| compound | symmetry | method | remark | ΔE (vs. R3m phase) [meV/atom] |
|---|---|---|---|---|
| SiC | P-6m2 | optB88-vdW | doubtful: it includes the strain energy of another functional's geometry | 1479 |